Calculated properties

Crystal	Symmetry	Case	Functional	Remark	Result
yttrium indium oxide	Pnma, orthorhombic	(100) facet, 8.7 Å thick film	MS0	-	EA 3.62 eV
manganese iron germanide Mn2Fe3Ge3	R-3m, rhombohedral	-	r²SCAN	-	DOS within ~0.4 eV of E_F 0.749 states/eV per atom; spin polarization near the Fermi level -42.84 %; largest atomic spin magnetic moment 3.060 μB
Fe2Ni5 intermetallic	C2/c, monoclinic	(110) facet, 8.0 Å thick film	LDA	-	DOS within ~0.2 eV of E_F 1.038 states/eV per atom; spin polarization near the Fermi level -64.20 %; largest atomic spin magnetic moment 2.905 μB
indium selenide In3Se	R-3m, rhombohedral	(10-10) facet, 4.5 Å thick film	LDA	doubtful: it includes the strain energy of another functional's geometry	surface energy per unit area 0.51 J m⁻²
Fe4Ni5 intermetallic	-	(100)-oriented slab, ~11 Å slab cut parallel to {110} of the cubic parent structure, with Ru occupying the outermost Fe sites	mBEEF	-	net spin moment 1.61 Bohr magnetons per atom
magnesium nickel fluoride MgNi3F8	R-3m, rhombohedral	freestanding sheet, 1 ML	PBEsol+DMFT	-	maximum dynamically screened moment of a d shell in the paramagnetic state 1.932 μB; largest unscreened (instantaneous) d-shell local moment 1.949 μB
PdAuSn	I4mm	Cu substituting for Au, 1 in 9	r2SCAN+SOC	-	substitutional energy 0.15 eV
Ti4Nb4Rh intermetallic	I4/mmm, tetragonal	(110) facet, 13.6 Å thick film	GGA-PBEsol	-	DOS within ~0.2 eV of E_F 1.345 states/eV per atom
SrAu2In intermetallic	R-3m, rhombohedral	zinc-on-indium substitution (Zn_{In}), 1 in every 8 substituted	r2SCAN+SOC	-	DOS within ~0.4 eV of E_F 0.435 states/eV per atom
InGa2Al2Sb5	Cm	(010) surface, 8.8 Å film	HSE	-	calculated band gap 1.26 eV
gold gallium antimonide Au8Ga2Sb	C2/m, monoclinic	-	BEEF-vdW	-	DOS within ~0.4 eV of E_F 0.297 states/eV per atom
AgTeSe4	P2/c, monoclinic	-	HISS	-	DOS within ~0.4 eV of E_F 0.322 states/eV per atom
InAl5N4P2	Cm, monoclinic	iron-on-aluminum substitution (Fe_{Al}) (site 3 of 5), 1 in every 15 substituted	MACE-MPA-0 (machine-learned potential)	-	substitutional energy 1.95 eV
Mg5Sc3 intermetallic	Cmmm, orthorhombic	-	GGA-PBEsol	-	DOS within ~0.4 eV of E_F 0.886 states/eV per atom
HfTi3Ga2 intermetallic	Pmc21, orthorhombic	(110) facet, 9.5 Å thick film	r²SCAN	-	surface energy per unit area 2.05 J m⁻²
ScBi2SbTe6	Pm, monoclinic	selenium-on-tellurium substitution (Se_{Te}) (site 1 of 6), 1 in every 24 substituted	TM	doubtful: it includes the strain energy of another functional's geometry	substitutional energy -0.44 eV
MoSiGe	I4mm, tetragonal	-	GGA-PBEsol	-	calculated band gap 0.00 eV
Y5RhPd4	P4/mmm	(101) surface, 13.5 Å film	r2SCAN+rVV10	-	workfunction 3.55 eV
Al3As2Sb	Pmn21, orthorhombic	-	HSE	-	calculated minimum direct band gap 1.291 eV
LaY3PtCu3 intermetallic	Pmm2, orthorhombic	-	r2SCAN+rVV10	-	heat of formation -0.50 eV per atom
HfMoSn2Se8	C2/m	sheet, 2 layers	r²SCAN	not the ground state	net spin moment 0.16 Bohr magnetons per atom
La438	Fmmm, orthorhombic	phosphorus-on-oxygen substitution (P_{O}) (site 1 of 3), 1 in every 16 substituted	r²SCAN	-	substitutional energy 4.38 eV
Fe15Co intermetallic	Pm-3m, cubic	neutral iron vacancy (V_{Fe}) (site 1 of 4), calculated in a cell of 32 atoms	r²SCAN	-	DOS within ~0.4 eV of E_F 0.729 states/eV per atom; spin polarization near the Fermi level -43.52 %; total spin magnetic moment of the cell 78.22 μB; largest atomic spin magnetic moment 2.721 μB
V7Cr intermetallic	I4/mmm, tetragonal	-	r²SCAN	-	unit-cell parameter a 4.186 Å; lattice parameter c 11.86 Å